1. Cs2PtP2 (Cmcm), neutral He interstitial, 30-atom cell, from the pure elements: PBEsol formation energy 0.38 eV
2. Al2 Au1 Cu3 (C2/c), neutral V_Al defect, 48-atom cell, chemical potentials of the pure elements: PET-MAD-S 1.6 (machine-learned potential) formation energy 1.24 eV
3. Al3 Cu1 Ni2 Y3 (P-62m), (10-10) surface, 12.1 Å thick film: PBEsol density of states within about 0.2 eV of the Fermi level 0.782 states/eV per atom
4. Ge2 Sr1 Zn2 (P4/nmm), (1 0 0) surface, 4.3 Å thick film: r2SCAN mean distance to the nearest neighbour 2.658 Å, distance between the film's outermost nuclei 2.700 Å, shortest distance between two atoms 2.507 Å
5. Ru1 V4 W1 (Cmmm), (1 0 0) surface, 8.4 Å thick film: HSE06 (remark: doubtful: it includes the strain energy of another functional's geometry) surface energy 3.23 J/m²
6. Hg1 Te7 Zn6 (P1), neutral V_Te defect (site 5 of 7), calculated in a cell of 28 atoms: DSH theoretical widest gap near the Fermi level 2.054 eV, theoretical gap between filled and empty levels 2.054 eV
7. Fe7PtNi6 (P4/mmm): PBEsol+DMFT largest lasting moment of a d shell in the paramagnet 2.252 μB, largest instantaneous moment of a d shell 2.607 μB
8. Ti1 V3 (Cmcm), (1 1 0) surface, 9.9 Å thick film: MEAM (force field) surface energy 2.89 J/m²